1. F-43m GaSb host with germanium incorporated at 3.12% of the gallium lattice positions (5.5×10²⁰ cm⁻³), ordered neutral dopants, r2SCAN+rVV10 lattice parameters of the pristine host, spin-orbit coupling neglected: LAK on r2SCAN geometries (remark: the same calculation in HSE06 missed its lab check) calculated change in the gap between the host-like VBM and CBM on doping -0.069 eV
2. F-43m phase of GaP with Ge-for-P substitution at 6.25% of the P positions (doping level 1.5×10²¹ cm⁻³), periodic dopants in charge state q = 0, undoped lattice parameters from r2SCAN, w/o SOC: r²SCAN (remark: the same calculation in HSE06 missed its lab check) calculated change in the gap between the host-like VBM and CBM on doping -0.221 eV
3. F-43m CdTe host with arsenic incorporated at 3.12% of the tellurium lattice positions (4.5×10²⁰ cm⁻³), ordered neutral dopants, r2SCAN+rVV10 lattice parameters of the pristine host, spin-orbit coupling neglected: r²SCAN (remark: the same calculation in HSE06 missed its lab check) calculated change in the gap between the host-like VBM and CBM on doping -0.057 eV
4. F-43m ZnTe host with bromine incorporated at 3.12% of the tellurium lattice positions (5.6×10²⁰ cm⁻³), ordered neutral dopants, r2SCAN+rVV10 lattice parameters of the pristine host, spin-orbit coupling neglected: r²SCAN (remark: the same calculation in HSE06 missed its lab check) calculated change in the gap between the host-like VBM and CBM on doping -0.140 eV
5. F-43m InSb host with beryllium incorporated at 3.12% of the indium lattice positions (4.5×10²⁰ cm⁻³), ordered neutral dopants, r2SCAN+rVV10 lattice parameters of the pristine host, spin-orbit coupling neglected: LAK on r2SCAN geometries (remark: the same calculation in HSE06 missed its lab check) calculated change in the gap between the host-like VBM and CBM on doping 0.014 eV
6. 2H-WSe2 (P63/mmc) with Tc on 4.17% of the W sites (6.7×10²⁰ cm⁻³), bulk layered crystal, periodic array of neutral dopants, at the undoped r2SCAN+rVV10 lattice, site symmetry mm2, no spin-orbit coupling: LAK on r2SCAN+rVV10 geometries (remark: not checked against measurements; another form is close in energy, and other methods may prefer it; other states lie between the host-like edges) calculated change in the gap between the host-like VBM and CBM on doping 0.025 eV
7. Zr-doped Zn₂SnO₄ (P₄₁₂₂) with 3.12% of the Zn sites substituted (7.7×10²⁰ cm⁻³), uncharged dopants in a regular array, each next to 6 oxygen atoms, r2SCAN lattice as before doping, point symmetry 2 at the dopant, SOC ignored: TASK on r2SCAN geometries (remark: the same calculation in HSE06 missed its lab check; another form is close in energy, and other methods may prefer it) calculated change in the gap between the host-like VBM and CBM on doping -0.070 eV
8. InAs (F-43m) with Hg on 3.12% of the In sites (5.6×10²⁰ cm⁻³), periodic array of neutral dopants, at the undoped r2SCAN+rVV10 lattice, no spin-orbit coupling: TASK on r2SCAN geometries (remark: the same calculation in HSE06 missed its lab check) calculated change in the gap between the host-like VBM and CBM on doping -0.081 eV
9. InN (space group P6_3mc) doped with 4.5×10²⁰ cm⁻³ of S replacing 1.39% of the N atoms, periodic dopants in charge state q = 0, undoped lattice parameters from r2SCAN, w/o SOC: TASK on r2SCAN geometries (remark: the same calculation in HSE06 missed its lab check) calculated change in the gap between the host-like VBM and CBM on doping 0.010 eV
10. germanium (space group Fd-3m) substitutionally doped with vanadium to 3.4×10²⁰ atoms/cm³ (0.781 atomic percent), periodic arrangement of neutral dopant atoms, undoped bulk r2SCAN cell dimensions, without spin-orbit coupling, E_CBM evaluated at L: LAK on r2SCAN geometries (remark: the same calculation in HSE06 missed its lab check) calculated change in the gap between the host-like VBM and CBM on doping 0.074 eV
11. Ga-site-doped GaN (P63mc, [Ti]/([Ti]+[Ga]) = 6.25%, N_Ti = 2.7×10²¹ cm⁻³), supercell with periodic neutral dopants, lattice constants from r2SCAN for the undoped host, m site, no spin-orbit: HSE06 on r2SCAN geometries (remark: this method missed its lab check; another form is close in energy, and other methods may prefer it; other states lie between the host-like edges) calculated change in the gap between the host-like VBM and CBM on doping 0.216 eV
12. anatase TiO2 (I41/amd) with Hf on 3.12% of the Ti sites (9.1×10²⁰ cm⁻³), periodic array of neutral dopants, at the undoped r2SCAN lattice, no spin-orbit coupling: TASK on r2SCAN geometries (remark: the same calculation in HSE06 missed its lab check) calculated change in the gap between the host-like VBM and CBM on doping 0.038 eV
13. S-doped 2H-MoSe₂ (P63/mmc, 6.25% of Se sites substituted, 2.0×10²¹ cm⁻³), layered bulk crystal, periodic neutral dopants, pristine r2SCAN+rVV10 cell, no SOC: TASK on r2SCAN+rVV10 geometries (remark: the same calculation in HSE06 missed its lab check; other states lie between the host-like edges) calculated change in the gap between the host-like VBM and CBM on doping 0.014 eV
14. InP (F-43m) with B on 1.56% of the In sites (3.1×10²⁰ cm⁻³), periodic array of neutral dopants, at the undoped r2SCAN+rVV10 lattice, no spin-orbit coupling: r²SCAN (remark: the same calculation in HSE06 missed its lab check) calculated change in the gap between the host-like VBM and CBM on doping -0.091 eV
15. 2H-MoS2 (P63/mmc) with Te on 6.25% of the S sites (2.3×10²¹ cm⁻³), bulk layered crystal, periodic array of neutral dopants, at the undoped r2SCAN+rVV10 lattice, no spin-orbit coupling: r2SCAN on r2SCAN+rVV10 geometries (remark: the same calculation in HSE06 missed its lab check; other states lie between the host-like edges) calculated change in the gap between the host-like VBM and CBM on doping -0.111 eV
16. InAlP₂ (P-4m2) with 6.25% of the P sites occupied by Te (1.4×10²¹ cm⁻³), long-range-ordered alloy, regularly spaced neutral dopants, constrained to the pristine r2SCAN cell, no SO coupling: LAK on r2SCAN geometries (remark: the same calculation in HSE06 missed its lab check) calculated change in the gap between the host-like VBM and CBM on doping -0.064 eV
17. F-43m BP host with sulfur incorporated at 1.56% of the phosphorus lattice positions (6.7×10²⁰ cm⁻³), periodic dopants in charge state q = 0, undoped lattice parameters from r2SCAN, w/o SOC: r²SCAN (remark: the same calculation in HSE06 missed its lab check) calculated change in the gap between the host-like VBM and CBM on doping -0.019 eV
18. titanium-doped rutile GeO₂ (P42/mnm), 4.17% Ge-site substitution, 1.5×10²¹ cm⁻³, periodic dopants in charge state q = 0, undoped lattice parameters from r2SCAN, w/o SOC: TASK on r2SCAN geometries (remark: the same calculation in HSE06 missed its lab check; other states lie between the host-like edges) calculated change in the gap between the host-like VBM and CBM on doping 0.189 eV